Computed values

crystal & case & functional & isotropic hyperfine parameter a for ¹¹B [MHz] & ¹¹B anisotropic hyperfine constant b (A∥ = a + 2b) [MHz] & C$_{Q}$(¹¹B) [MHz] & local spin population from Voronoi analysis [electrons] \\
\hline
cubic BN & C–C complex (C$_\text{B}$–C$_\text{B}$), charge +1, spin 1/2, about Cs symmetry, nucleus: B with 4 N at 1.54 to 1.60 Å, 2.55 Å from the atom with the most spin, mean of 2 alike & PBEsol on HSE06 geometries & 4.38 & 1.10 & 0.50 & 0.010 \\